Computed values

Y6NbSe12 (space group R-3) by r²SCAN -> heat of formation -1.78 eV per atom
In3Na2TiO6 (space group C2/m) by GGA-PBEsol -> heat of formation -1.44 eV per atom